According to HSE, ScGaAl₂N₄ [Cmmm, orthorhombic] (+1.5% uniaxial deformation along [100]) has an atomic volume of 9.4 Å3/atom.
At the r²SCAN level, CdZn₄SSe₄ [R3m, rhombohedral] shows an atomic volume of 23.2 Å3/atom.
According to PET-MAD-S 1.6 (machine-learned potential), Ca₃SnPb₂Se₆ [C2/m, monoclinic] has an atomic volume of 27.6 Å3/atom.
According to r²SCAN, HgZn₂Te₃ [P3m1, trigonal] has an atomic volume of 30.8 Å3/atom.
According to GGA-PBEsol, CaAuMgSi₂ [I-4m2, tetragonal] has an atomic volume of 18.9 Å3/atom.
At the Stillinger-Weber (force field) level, Cd₅SSeTe₃ [R3m, rhombohedral] shows an atomic volume of 30.7 Å3/atom.
According to r²SCAN+D3(BJ), IrPS [P2₁3, cubic] has an atomic volume of 15.0 Å3/atom.
According to LDA, Cd₂Hg₃STe₄ [Cm, monoclinic] (-1.6% uniaxial deformation along [010]) has an atomic volume of 31.6 Å3/atom.